Simulation summary

K2Rb2OAt2 [I4/mmm] was studied in r²SCAN+rVV10, where its energy separation between the two highest valence bands equals 0.00 eV.
TlKCs2Br6 [Fm-3m] was studied in r²SCAN+rVV10, where its energy separation between the two highest valence bands equals 0.00 eV.
Within r²SCAN+rVV10, SnInCsI4 [I4mm] is found to have an energy separation between the two highest valence bands of 1.60 eV.
Within r²SCAN+rVV10, InLaBr4 [R-3m] is found to have an energy separation between the two highest valence bands of 1.09 eV.
Within r²SCAN+rVV10, CsRb2CuO2 [Pnnm] is found to have an energy separation between the two highest valence bands of 0.00 eV.
C6H8ClN3O2 [P21/c] was studied in r²SCAN+rVV10, where its energy separation between the two highest valence bands equals 0.00 eV.
Within r2SCAN, ZrSc3Ag3Se8 [R-3m] is found to have an energy separation between the two highest valence bands of 0.00 eV.
LaTaON2 [P21/c] was studied in r2SCAN, where its energy separation between the two highest valence bands equals 0.00 eV.